Computed values

Calculations on Cd2HgZn3S6 (No. 156) with RS-DDH yield a calculated largest spacing between adjacent energy levels near the Fermi level of 2.037 eV and a calculated HOMO-LUMO gap of 2.037 eV.
With rev-vdW-DF2, we obtain for GeNO2 (Pm) a calculated largest spacing between adjacent energy levels near the Fermi level of 3.056 eV and a calculated HOMO-LUMO gap of 3.056 eV.